Computed values

## single Ru atom on free-standing graphene with a single C vacancy (biaxial tension, 2%)
r²SCAN+rVV10 results
remark: this method missed its lab check
Eb at the lowest-energy site, relative to the free atom (positive = bound): 8.96 eV
transition-state energy relative to the isolated atom, for passage through the sheet: -5.89 eV
energy of the Ru atom at its global minimum site, bulk Ru as reference: -2.29 eV
energy relative to bulk Ru at the transition state for passing through: 0.78 eV
ΔE at the most stable site, relative to an adatom on the defect-free sheet: -7.27 eV
energy of the penetration transition state referenced to the adatom on the pristine sheet: -4.19 eV

## isolated Fe atom on substrate-free 1H-TaS2 single layer with a through-thickness S divacancy, one S atom missing from each face at the same lateral site
rev-vdW-DF2 results
remark: the same calculation in r2SCAN+rVV10 missed its lab check
Eb at the lowest-energy site, relative to the free atom (positive = bound): 4.92 eV
transition-state energy relative to the isolated atom, for passage through the sheet: -3.17 eV
energy of the Fe atom at its global minimum site, bulk Fe as reference: 0.11 eV
energy relative to bulk Fe at the transition state for passing through: 1.87 eV
ΔE at the most stable site, relative to an adatom on the defect-free sheet: -0.59 eV
energy of the penetration transition state referenced to the adatom on the pristine sheet: 1.16 eV

## one Mn atom on unsupported monolayer h-BN with one missing N atom
HSE06+rVV10 on r²SCAN+rVV10 geometries results
remark: the same calculation in r2SCAN+rVV10 missed its lab check
Eb at the lowest-energy site, relative to the free atom (positive = bound): 1.79 eV
ΔE at the most stable site, relative to an adatom on the defect-free sheet: -1.61 eV

## Pb/h-BN (one Pb atom, pristine unsupported monolayer)
r²SCAN+rVV10 results
remark: this method missed its lab check
Eb at the lowest-energy site, relative to the free atom (positive = bound): 0.53 eV
transition-state energy relative to the isolated atom, for passage through the sheet: 10.22 eV
energy of the Pb atom at its global minimum site, bulk Pb as reference: 2.57 eV
energy relative to bulk Pb at the transition state for passing through: 13.32 eV